Simulation summary

rev-vdW-DF2 predicts that the band of the rock of CH3 bonded to Ga (mixed with the rock of CH3 bonded to Si; the highest in wavenumber of 3 such; one mode per cell) at the reacting site after the step Ga(CH3)3(g) → Ga(CH3)2* + CH3* (at two bonded surface atoms (bare Si and bare Si)) on otherwise H-covered Si(110) (1.3 nm² cell) (remark: not checked against measurements; the product may have lower forms) has an out-of-plane IR intensity per cell of 15 km/mol.

r2SCAN+rVV10 predicts that the band of the N-H stretch of hydrogen-bonded NH bonded to two Si (one mode per cell) at the reacting site before the step N-H* + Hf(NMe2)4 → N-Hf(NMe2)3* + HNMe2 on amorphous Si3N4 with 4.3 NH2 and 4.3 NH per nm² (1.2 nm² cell) (remark: not checked against measurements; one small patch, and a learned potential made the glass) has an out-of-plane IR intensity per cell of 29 km/mol.

GGA-PBEsol predicts that the band of the bend of OH bonded to Si (mixed with the Si-O stretch of OH bonded to Si; motion of the slab's own bonds; 5 modes per cell) at the reacting site after the step O-SiMe3* + Al2Me6 → O-Al2Me5* + SiMe4 (earlier: SiMe3(NMe2) binds at O-H and loses NMe2 as HNMe2) on (101) surface of α-cristobalite SiO₂ with 4.9 Q³ silanols/nm² (1.6 nm² cell) (remark: not checked against measurements; the product may have lower forms; rough, from few k-points) has an IR intensity per cell summed over both in-plane directions of 820 km/mol.

GGA-PBEsol gives the band of the O-H stretch of weakly hydrogen-bonded OH bonded to Ga (one mode per cell) at the reacting site before the step O-GaMe2* + H2O → O-GaMe(OH)* + CH4 (earlier: GaMe3 binds at O-H and loses Me as CH4) on a-InGaZnO₄ (6.9 OH/nm²) (1.2 nm² cell) (remark: not checked against measurements; one small patch, and a learned potential made the glass; noisy force constants; rough, from few k-points) an IR intensity per cell summed over both in-plane directions of 400 km/mol.

GGA-PBEsol gives the band of the C-H stretch of CH2 bonded to three Mo (the higher in wavenumber of 2 such; one mode per cell) at the reacting site after the step Me* → CH2* + H* (earlier: Me is adsorbed alone) on bare Mo(110) (1.1 nm² cell) (remark: not checked against measurements; the product may have lower forms) an out-of-plane IR intensity per cell of 2.5 km/mol.

rev-vdW-DF2 predicts that the band of the antisymmetric N-H stretch of NH2 bonded to two Ru (one mode per cell) at the reacting site before the step NH2* → NH* + H* (earlier: NH2 is adsorbed alone) on adsorbate-free Ru(0001) (1.0 nm² cell) (remark: not checked against measurements) has an out-of-plane IR intensity per cell of 0.0 km/mol.

GGA-PBEsol predicts that the band of the antisymmetric deformation of CH3 bonded to three Rh (2 modes per cell) at the reacting site after the step InMe3 → InMe2* + Me* on adsorbate-free Rh(111) (1.0 nm² cell) (remark: not checked against measurements; the product may have lower forms) has an out-of-plane IR intensity per cell of 0.1 km/mol.